Computed values

r²SCAN molecular dynamics run on hydroxylated monoclinic HfO2(-111), with 2.3 terminal OH and 2.3 bridging OH per nm², then modified (OH replaced by Cl: 0.8 per nm²), recoil ejection of Cl from the surface, chlorine at the very top of the slab, attached through 3 Cl–Hf bonds, recoiling perpendicularly outward, 0 K, 1.31 nm² cell (remark: not checked against measurements; the fragment may still share charge with the slab where its flight was stopped) finished: recoil ejection threshold = 6.10 eV, threshold recoil energy / frozen-atom removal energy = 1.11
transition-state theory on rev-vdW-DF2//r²SCAN+rVV10 run on clean ruthenium (0001) surface, reaction Hf(NEtMe)4 → C12H31HfN4* + H* (by C-H scission; Hf(NEtMe)4 = tetrakis(ethylmethylamido)hafnium) at a full inhibitor layer of pyridine (bound by pyridine → pyridine*; 2.5 per nm²), less one molecule per cell,, lateral cell area 1.57 nm², under 10 Pa of gas (remark: not checked against measurements; with estimated vibrations) finished: Arrhenius activation energy Ea with the adsorbed state as initial state, T = 250 °C = 0.54 eV, log10 k_fwd (k_fwd in s⁻¹, adsorbed reactant) at 250 °C = 4.6, log10 of the back-reaction rate constant in s⁻¹ at 250 °C = 8.6, log10 of the reactive sticking probability at 250 °C = -6.3
HSE06 (relaxed in HSE06) run on nitrogen incorporated in place of oxygen in an amorphous oxide of In, Ga and Zn in the atomic ratio 1:1:4, O site, d(O–Zn) = 1.99, 2.03, 2.04, 2.09 Å in the pristine structure (remark: a learned potential made the glass; not checked against measurements, and a related check on crystals missed; one site in one model) finished: reaction energy for filling the oxygen vacancy with ½N2 (charge state 0 → -1, Fermi level at the CBM, negative if favorable) = -0.28 eV, reaction energy for filling the oxygen vacancy with ½N2 (charge state +2 → -1, Fermi level at the CBM, negative if favorable) = -0.60 eV
HSE06 on r²SCAN geometries run on low-density amorphous InGaZnO4 (5.24 g/cm³), O atom (bonded to 2 In and 1 Ga; 2.98 Å from the defect) at interstitial H (charge +1; as a hydroxyl; nearest metals In at 2.6 Å, In at 2.7 Å, Ga at 3.0 Å, Ga at 3.1 Å and Zn at 3.1 Å) (remark: such values missed their lab check; a learned potential made the glass) finished: ¹⁷O QCC (C_Q) = 5.11 MHz
PBE0-D3(BJ)//ωB97X-D3(BJ) run on O⁻ + VOBr⁺ ion-pair channel of gas-phase VO2Br under electron impact (remark: not checked against measurements) finished: thermodynamic threshold energy at 0 K = 12.38 eV
rev-vdW-DF2 run on pristine Si(001)(2×1), band of the symmetric C-H stretch of CH3 bonded to Si (one mode per cell) at the reacting site after the step SiH3CH3(g) → SiH2CH3* + H* (at neighbouring atoms of two dimers in one row (bare Ge and bare Ge)), supercell cross-section 2.4 nm² (remark: the product may have lower forms) finished: mean bond length ⟨r⟩ of the stretching bonds = 1.103 Å
r²SCAN with semicore states run on amorphous In-Ga-Zn-O (In:Ga:Zn = 2:2:1), Ga atom (bonded to 4 O at 1.86 to 1.92 Å), sample 1, generated by quenching, no defect introduced (remark: such values missed their lab check; a learned potential made the glass; the sign means little, as η is near 1) finished: gallium-71 quadrupolar coupling C_Q = -15.5 MHz
ωB97M-V//ωB97X-D3(BJ) run on gas-phase electron-impact dissociative ionization AlH(SH) + e⁻ → H⁺ + Al(SH) + 2e⁻ (remark: not checked against measurements) finished: thermodynamic threshold energy at 0 K = 15.08 eV
r2SCAN meta-GGA run on amorphous In-Zn-O with In:Zn = 1:5, Zn atom (bonded to 3 O; 2.37 Å from the defect) at interstitial H (charge +1; as a hydroxyl; nearest metals Zn at 2.4 Å, Zn at 2.4 Å, Zn at 2.4 Å, Zn at 2.5 Å and Zn at 2.5 Å) (remark: not checked against measurements; a learned potential made the glass; without the cell's charged background, about 0.2 eV higher per unit of positive charge; with the core hole its sign may differ) finished: initial-state contribution to the Zn 1s binding energy shift from the average over Zn atoms in the defect-free film = 0.95 eV, initial-state zinc 1s core-electron binding energy minus that of the same atom without the defect = -0.08 eV
transition-state theory on optB88-vdW//r²SCAN+rVV10 run on methylated amorphous SiO2 (a model of SiOCH), with 2.8 Si-CH3 and 1.4 OH per nm², carrying the product of C-H* + RuO4 → C-(RuO4·H)*, reaction RuO2(OH)(μ-O)* + H2 → (RuO2(OH)(μ-O)·H2)* (with its H-H bond parted), 1.45 nm² cell, gas at 10 Pa (remark: not checked against measurements; a higher saddle may lie on the way; a spin crossing wasn't calculated; one patch of a glass that a learned potential made; the path was followed in a higher electronic state; the slab may have a lower form; with estimated vibrations) finished: log10 k_fwd (k_fwd in s⁻¹, adsorbed reactant) at 250 °C = -2.7
r²SCAN ΔSCF run on 4H-silicon carbide, Si self-interstitial, 4H polytype, charge 0, on the Si site with 4 C at 1.89 to 1.90 Å, atom: C with 5 Si at 1.89 to 2.03 Å, 1.9 Å from the defect (remark: such values missed their lab check) finished: C 1s binding energy shift with respect to the corresponding site in the pristine bulk = 0.85 eV, ΔEB(C 1s) relative to the perfect-crystal C site average = 0.88 eV, initial-state term of ΔEB(C 1s) (defective minus perfect crystal, same site) = 1.13 eV, final-state contribution to the C 1s core-level shift relative to the same site in the perfect crystal = -0.28 eV
r²SCAN+rVV10 run on H-covered Si(001)-2×1, strained by +3.0% in its plane, neutral In atom on Si's site, 2.51 nm² cell (remark: this method missed its lab check) finished: energy change on moving the atom from the ninth to the sixth layer = -0.02 eV, segregation energy from the ninth atomic layer to the top atomic layer, with that site's H gone to the gas as ½ H2 (negative if favourable) = -0.50 eV